First-principles data

When Sc3Ga2N5 in I-4m2 (-1.2% biaxial strain in the (001) plane) is calculated with mBJ, the m_e* is 1.18 m0.
When Al3BN4 in R3m is calculated with HSE06, the m_e* is 0.38 m0.
When LaSc₃Se₆ in No. 44 is calculated with SCAN, the m_e* is 0.67 m0.
When Kr in No. 194 (pressure: 2 GPa) is calculated with LDA (VWN), the m_e* is 0.40 m0. Experimentally, Kr (solid, Fm-3m) at ambient pressure has an electron mass of 0.5 m_e (from Wannier series of methyl iodide impurity, impurity absorption spectra).
When ordered Sc₀.₂₅Al₀.₇₅N in No. 160 (-2.25% biaxial strain parallel to (11-20)) is calculated with PBEsol, the m_e* is 0.86 m0.
When ordered AgZnAl₀.₅Ga₀.₅Se₃ in No. 1 (uniaxially strained by -4.5% along [010], zero transverse strain) is calculated with HSE06, the m_e* is 0.15 m0.
When Ga2AlB2As5 in Cm (-1% biaxial strain in the (010) plane) is calculated with AK13 (remark: doubtful), the m_e* is 0.41 m0.
We ran mBJ on Pb3SnS2Se2 in Pmm2 and found that its m_e* is 0.19 m0.